compound; system; functional; remark; energy to press the molecule through the layer, relative to the gas [eV]
Cu(acac)2 adsorbed on Al-terminated θ-CuAl2(001) precovered with 5.5 C2H5 per nm²; 1.83 nm² cell, acac: acetylacetonate; RPBE//rev-vdW-DF2; a rough estimate, and no saddle; 0.71
SiH4/Ir(111) with 3.1 acac nm⁻² preadsorbed; 1.61 nm² cell, acac: acetylacetonate; r2SCAN+rVV10//rev-vdW-DF2; "the layer has a lower arrangement that the search missed; the search may have missed a lower arrangement of the layer; a rough estimate, and no saddle"; 0.18
Si2H6 on Cl-precovered Mo(110) (8.9 Cl/nm²); surface cell area 1.12 nm²; rev-vdW-DF2; a rough estimate, and no saddle; 0.44